DFT results

## Al2NP in Cm, (0 1 0) face, 6.9 Å thin film
r2SCAN+D4 results
electron affinity χ: 3.5 eV

## B5N4P in I-4, (1 0 0) face, 9.0 Å thin film
r2SCAN+D4 results
electron affinity χ: 3.6 eV

## MgSn2O3 in Pmmn, sheet, 2 layers
rev-vdW-DF2 results
electron affinity χ: 3.0 eV

## Li2Rb3I5 in Immm, (0 1 0) face, 9.1 Å thin film
r2SCAN meta-GGA results
electron affinity χ: 1.6 eV